First-principles data

1. InGaZnO4 (amorphous), O atom (bonded to 2 In and 1 Zn; 3.47 Å from the defect) at an O vacancy (charge +2; the missing O was bonded to 1 In, 1 Ga and 1 Zn; nearest metals In at 2.1 Å, Ga at 2.3 Å, Zn at 2.4 Å, In at 3.0 Å and In at 3.4 Å): HSE06 on r2SCAN geometries (remark: such values missed their lab check; a learned potential made the glass) C_Q(¹⁷O) 3.46 MHz